Computed values

| Crystal | Case | Functional | Remark | Solute segregation energy, referenced to a substitutional site in bulk CoSi (negative values favour segregation) [eV] |
|---|---|---|---|---|
| interfacial Si replacing Co in the CSL-matched B20 CoSi(001)/TaN(0001) interface with Ta-terminated WC-type TaN | antisite defect on the most compressed Co site, one antisite atom per 1.54 nm² of interface, 8:21 surface-cell coincidence, in-plane rotation of 0°, in-plane strains of -0.5% and -1.5% in TaN | r2SCAN meta-GGA | not checked against measurements; an idealized interface, with no sites tried inside the TaN; r2SCAN probably overstates its magnetism; the host has moments that may be an artifact; the interface was relaxed in a higher electronic state | -0.25 |